Si3C in C2/m, +0.75% isotropic strain within the (001) plane
functional: HSE06
volume per atom: 15.0 Å³ per atom

ordered Cd0.75Zn0.25S0.25Te0.75 in R3m
functional: PET-OMat-S+D3(BJ) (machine-learned potential)
remark: without LO-TO splitting
highest optical phonon frequency at Γ: 269 cm-1

NbRuMo2 in P4/mmm
functional: HSE06
formation energy per atom: 0.05 eV atom⁻¹

Ni2AuIn in P4/mmm, in the Pd2AuIn lattice
functional: r2SCAN
magnetization M: 0.00 Bohr magnetons per atom